Calculated properties

[r²SCAN+rVV10] ScSbO4(110) surface (space group Pbcn, orthorhombic): ionization energy = 7.62 eV
[r²SCAN+rVV10] SrRh3Zn2 (space group P6/mmm, hexagonal): bulk elastic modulus = 133 GPa
[r²SCAN+rVV10] KIn2Sb2 (space group C2/m, monoclinic): bulk elastic modulus = 26 GPa
[r²SCAN with spin-orbit coupling] LiBiTe2 (space group R-3m, rhombohedral), temperature: 300, doping: 20: n-type conductivity mass at 300 K and a doping level of 10²⁰ cm⁻³ = 0.38 m_0, maximum n-type power factor at 300 K (τ = 10 fs) = 3.7 μW/(cm K²), n-type PF_max (best axis, 300 K, τ = 10 fs) = 5.7 μW/(cm K²), transport effective mass of holes for p = 10²⁰ cm⁻³ at 300 K = 0.79 m_0, p-type PF_max (300 K, τ = 10 fs) = 32.2 μW/(cm K²), doping-optimized p-type power factor along the most favorable axis at 300 K for a 10 fs scattering time = 33.8 μW/(cm K²)
[r2SCAN] Hf11N12 (space group P-1, triclinic), boron interstitial (remark: with one N atom pushed out of its site): E_bind (single B interstitial) = -3.49 eV, change in cell volume induced by one extra boron atom = 15.0 Å³
[r²SCAN+rVV10] dihafnium sulfide(20-21) surface (space group P6_3/mmc, hexagonal): surface energy γ = 2.14 J/m^2
[HSE06] Tm2Si2O7 (space group C2/m), neutral O vacancy, O-rich: formation energy = 5.84 eV
[the study of adsorption in HSE06 (starting from r²SCAN's structures)] Zr3Ge(001) surface (space group P4_2/n, tetragonal): hybrid-DFT (HSE06) adsorption energy for *O = -3.673 eV